the study of doping limits (r²SCAN, against HSE06's band edges) predicts that hexagonal Y2O2S in P-3m1 has an upper limit of the Fermi level under n-type doping, measured down from the CBM of -0.65 eV and a p-type dopability limit above the valence band edge of 0.28 eV.

r2SCAN gives an ε-Cu3Sn(121) slab in Pmmn a surface energy σ of 1.07 J/m^2.

r2SCAN gives the Fe-Ni compound Fe5Ni2 in C2/m a G-modulus of 66 GPa and an E-modulus of 176 GPa.

r2SCAN predicts that copper magnesium indium selenide (CuMg2InSe4) in I-42m has a volume per atom of 25.4 Å^3/atom.

r2SCAN predicts that wurtzite-derived Zn2SbN3 has a B_0 of 148 GPa.

r2SCAN gives the (311) face of Mn-Ir compound MnIr2 in Cmmm a surface energy σ of 2.30 J/m^2.

r²SCAN+rVV10 predicts that holmium zirconium antimonide (Ho3Zr2Sb3) in P63/mcm has an enthalpy of formation of -1.04 eV atom⁻¹.

r2SCAN gives B1 Ca1 Ga1 O4 in Ccc2 an enthalpy of formation of -2.71 eV atom⁻¹.